{"compound": "Mg-Zn compound Mg3Zn2", "space_group": "Immm", "system": "(100) surface, thickness t = 6.6 Å", "method": "HSE03", "remark": "doubtful: it includes the strain energy of another functional's geometry", "surface energy σ [J m-2]": 0.79}
{"compound": "Sn4SeTe3", "space_group": "P2/c", "system": "(110) surface, 11.1 Å film", "method": "DFT-PBEsol", "surface energy σ [J m-2]": 0.30}
{"compound": "Ba-Rh-Ag-In compound BaRhAg2In4", "space_group": "R-3m", "system": "(11-20) surface, thickness t = 11.5 Å", "method": "DFT-r2SCAN", "surface energy σ [J m-2]": 0.64}
{"compound": "La-Co-Ag compound La2CoAg", "space_group": "P2_1/m", "system": "(010) surface, thickness t = 4.5 Å", "method": "DFT-PBEsol", "surface energy σ [J m-2]": 0.85}